First-principles data

corundum-type Mg4Nb2O9, neutral vacant niobium site (Va_Nb) | r2SCAN | change of the net moment by a vacancy: 1 μB
Li6Ba2Mg2Ti6O19 (space group R-3) | r2SCAN+U | bulk modulus: 116 GPa
HfZr3Se2 (space group P4mm) | r2SCAN | formation energy: -1.0 eV per atom
Ca2LaMg2Ge2O8(AsO4) (space group Ibca) | r2SCAN | volume: 12 Å³ per atom
SrSi4O9 (space group Pbcm) | r2SCAN | formation energy: -3.1 eV per atom
Cu2MgSiSe4 (space group I-42m) | PBEsol, with faces that a learned potential relaxed and DFT didn't | formation energy of a 5 nm particle, from slabs that a learned potential relaxed and DFT didn't: -0.416 eV per atom
LiIn3Al2As4Te2 (space group P-4m2) | r2SCAN+rVV10 | bulk modulus: 49 GPa
NbTe2I2 (space group C2/m) | optB86b-vdW | density: 6.14 g/cm³ | energy above competing phases: 28 meV/atom
Zr3MoSi4O16 (space group P-4m2), NM calculation | r2SCAN | density: 4.71 g/cm³ | cohesive energy: 6.72 eV/atom
NiCu4Ge (space group P21/m), slab: large | r2SCAN | adsorption energy of H by r2SCAN: -0.37 eV
Ni20Zn3B6 (space group Fm-3m) | r2SCAN | net magnetic moment: 0.0 μB per atom
RaAg2GeS4 (space group I222), carriers: holes | HSE06 with spin-orbit coupling where it matters, averaged at 300 K, over all directions | mean hole mass in HSE06: 0.50 mₑ
Ti2RuCu (211) surface (space group P4/mmm) | r2SCAN | surface energy: 2.3 J/m²
NdYMgSiO6 (space group P2_1) | r2SCAN (remark: 4f moments left out) | net magnetic moment: 0.0 μB per atom
Hf2Sn (space group Pnma) | r2SCAN | shear modulus: 57 GPa | Young's modulus: 148 GPa
KNd2CuS4 (space group Cmcm), gap: HSE06, wavelength: 589, thickness: 500 | r2SCAN with independent particles and HSE06's gap | absorption coefficient at 589 nm: 0.89 per μm | limiting solar efficiency of a film 500 nm thick: 12.2 % | electronic permittivity by independent particles: 5.67